Formula  Case  Method  Remark  Result
Pt(111) (clean surface)  ordered monolayer of the carboxylic acid C12H22O2 (R-COOH → RCOO* + ½ H2, R = undec-10-enyl)  BEEF-vdW on rev-vdW-DF2 geometries  this kind of calculation missed its lab check  surface coverage that minimizes the energy per molecule (out of 3.75, 4.28 and 5) 3.75 molecules/nm²
Al(111) (clean surface)  ordered monolayer of the phosphonic acid C6H6F9O3P (R-PO(OH)2 → RPO3H* + ½ H2, R = 1H,1H,2H,2H-perfluorohexyl)  BEEF-vdW on rev-vdW-DF2 geometries  this kind of calculation missed its lab check  surface coverage that minimizes the energy per molecule (out of 2.42, 2.9 and 3.63) 3.63 molecules/nm²
Ni(111) (clean surface)  ordered monolayer of the phosphonic acid C12H27O3P (R-PO(OH)2 → RPO3H* + ½ H2, R = dodecyl)  optB88-vdW on rev-vdW-DF2 geometries  this kind of calculation missed its lab check  surface coverage that minimizes the energy per molecule (out of 3.21, 3.85 and 4.81) 4.81 molecules/nm²
bare (1̄11) surface of the monoclinic polymorph of ZrO₂  ordered monolayer of the amine C10H6F17N (R-NH2 → RNH2*, R = 1H,1H,2H,2H-perfluorodecyl)  rev-vdW-DF2  this kind of calculation missed its lab check  grafting density σ with the lower energy per molecule (tested at 2.25 and 3.38) 2.25 molecules/nm²
bare wurtzite ZnO(10-10)  ordered monolayer of the thiol C11H25NS (R-SH → RS* + H*, R = 11-aminoundecyl, H* on a surface anion)  rev-vdW-DF2  this kind of calculation missed its lab check  surface coverage that minimizes the energy per molecule (out of 2.98, 3.98 and 4.47) 2.98 molecules/nm²
pristine (110) face of RuAl  ordered monolayer of the phosphonic acid C2H7O3P (R-PO(OH)2 → RPO3H* + ½ H2, R = ethyl)  BEEF-vdW on rev-vdW-DF2 geometries  this kind of calculation missed its lab check; r2SCAN+rVV10's magnetism here may be an artefact  grafting density σ with the lower energy per molecule (tested at 3.19 and 3.99) 3.19 molecules/nm²
Co(0001) (clean surface)  ordered monolayer of the thiol C12H26S (R-SH → RS* + ½ H2, R = dodecyl)  BEEF-vdW on rev-vdW-DF2 geometries  this kind of calculation missed its lab check  surface coverage that minimizes the energy per molecule (out of 3.81, 4.76 and 5.44) 5.44 molecules/nm²
Au(111) (clean surface)  ordered monolayer of the phosphonic acid C2H7O3P (R-PO(OH)2 → RPO3H* + ½ H2, R = ethyl)  r2SCAN+rVV10 on rev-vdW-DF2 geometries  this kind of calculation missed its lab check; without the herringbone reconstruction  surface coverage that minimizes the energy per molecule (out of 3.43, 3.92 and 4.58) 4.58 molecules/nm²
bare Re(0001)  ordered monolayer of the amine C8H19N (R-NH2 → RNH2*, R = octyl)  rev-vdW-DF2  this kind of calculation missed its lab check  surface coverage that minimizes the energy per molecule (out of 3.81, 4.36 and 5.08) 3.81 molecules/nm²
Ir(111) (clean surface)  ordered monolayer of C6H6O (R-OH → RO* + ½ H2, R = phenyl)  BEEF-vdW on rev-vdW-DF2 geometries  this kind of calculation missed its lab check; at one density or more, a ring has leant over, and binds through its carbons  surface coverage that minimizes the energy per molecule (out of 3.93, 4.49 and 5.24) 3.93 molecules/nm²
clean β-Ga₂O₃ (010) surface  ordered monolayer of the amine C8H19N (R-NH2 → RNH2*, R = octyl)  BEEF-vdW on rev-vdW-DF2 geometries  this kind of calculation missed its lab check; at one density or more, includes a rearrangement of the surface  surface coverage that minimizes the energy per molecule (out of 1.46, 2.91 and 4.37) 1.46 molecules/nm²
bare CoSi2(111), ending in a Si-Co-Si trilayer  ordered monolayer of the phosphonic acid C6H7O3P (R-PO(OH)2 → RPO3H* + ½ H2, R = phenyl)  rev-vdW-DF2  this kind of calculation missed its lab check; at one density or more, a proton has passed between the heads, so the equation gives their average form; at one density or more, includes a rearrangement of the surface  grafting density σ with the lower energy per molecule (tested at 3.28 and 4.1) 4.10 molecules/nm²
bare rutile SnO₂(110)  ordered monolayer of the thiol C6HF5S (R-SH → RS* + H*, R = pentafluorophenyl, H* on a surface anion)  r2SCAN+rVV10 on rev-vdW-DF2 geometries  this kind of calculation missed its lab check; sensitive to the slab's thickness  surface coverage that minimizes the energy per molecule (out of 1.86, 2.33 and 3.11) 1.86 molecules/nm²
pristine (100) face of TiN  ordered monolayer of the phosphonic acid C11H23O3P (R-PO(OH)2 → RPO3H* + ½ H2, R = undec-10-enyl)  optB88-vdW on rev-vdW-DF2 geometries  this kind of calculation missed its lab check  surface coverage that minimizes the energy per molecule (out of 3.2, 3.74 and 4.48) 3.74 molecules/nm²
clean alpha-Al₂O₃ (11̄02)  ordered monolayer of the carboxylic acid C13H26O2 (R-COOH → RCOO* + H*, R = dodecyl, H* on a surface anion)  BEEF-vdW on rev-vdW-DF2 geometries  this kind of calculation missed its lab check  grafting density σ with the lower energy per molecule (tested at 2.74 and 4.11) 2.74 molecules/nm²
pristine (101̄0) face of GaN  ordered monolayer of the phosphonic acid C10H6F17O3P (R-PO(OH)2 → RPO3H* + H*, R = 1H,1H,2H,2H-perfluorodecyl, H* on a surface anion)  BEEF-vdW on rev-vdW-DF2 geometries  this kind of calculation missed its lab check; at one density or more, protons moved, so the layer isn't quite the equation's product  surface coverage that minimizes the energy per molecule (out of 2.03, 2.43 and 3.04) 3.04 molecules/nm²
bare NiAl(110)  ordered monolayer of the phosphonic acid C12H27O3P (R-PO(OH)2 → RPO3H* + ½ H2, R = dodecyl)  rev-vdW-DF2  this kind of calculation missed its lab check  grafting density σ with the lower energy per molecule (tested at 3.46 and 4.33) 4.33 molecules/nm²
bare MgO(100)  ordered monolayer of the sulfonic acid C10H5F17O3S (R-SO3H → RSO3* + H*, R = 1H,1H,2H,2H-perfluorodecyl, H* on a surface anion)  rev-vdW-DF2  this kind of calculation missed its lab check  surface coverage that minimizes the energy per molecule (out of 2.84, 3.25 and 3.79) 3.79 molecules/nm²
bare (001) surface of the monoclinic polymorph of HfO₂  ordered monolayer of the thiol C7H8S (R-SH → RS* + H*, R = benzyl, H* on a surface anion)  optB88-vdW on rev-vdW-DF2 geometries  this kind of calculation missed its lab check; at one density or more, includes a rearrangement of the surface  grafting density σ with the lower energy per molecule (tested at 2.53 and 3.79) 2.53 molecules/nm²